Calculated properties

At the r²SCAN ΔSCF on HSE06 geometries level, a Si atom (bonded to 1 O at 1.72 Å, 1 H at 1.73 Å and 3 Si at 2.32 to 2.36 Å; bonded to the added H; 1.2 Å into the Si from the interface) at interstitial H (charge -1; 2.6 Å into the Si from the interface) in a stack of Si(110)–SiO2 interface (remark: atoms' shifts narrowly missed their lab check; one small model of the interface; the frozen core made Si's shifts 12% too large in test molecules) shows a binding-energy shift of the Si 2p photoemission line from its mean position in the defect-free Si interior of -0.23 eV.

According to HSE06 ΔSCF, a Si atom (bonded to 3 C at 1.84 to 1.85 Å; 2.2 Å from the defect's centre; 1.2 Å into the 4H-SiC from the interface at the Si face (0001) of 4H-SiC) at an O vacancy with added F (charge 0; spin moment 1 μB; 1.0 Å into the amorphous SiO2 from the interface at the Si face (0001) of 4H-SiC) in a stack of SiO2 on the polar faces of 4H-SiC (remark: atoms' shifts narrowly missed their lab check; one small model of the interface; the mean of any spin-split line; the frozen core made Si's shifts 12% too large in test molecules) has a Si 2p core-level shift relative to the same atom in the defect-free structure of -0.73 eV.